- two-atom system of uncharged Cl and Cs in free space, lowest-energy electronic solution found, interaction potential in units of the bare nucleus–nucleus Coulomb energy: scalar-relativistic r2SCAN (remark: not checked against measurements) Coulomb screening factor for atoms 1.2 Å apart 0.00760, Coulomb screening factor for atoms 1.3 Å apart 0.00563, Coulomb screening factor for atoms 1.4 Å apart 0.00414, Coulomb screening factor for atoms 1.5 Å apart 0.00304, Coulomb screening factor for atoms 1.6 Å apart 0.00220, Coulomb screening factor for atoms 1.8 Å apart 0.00101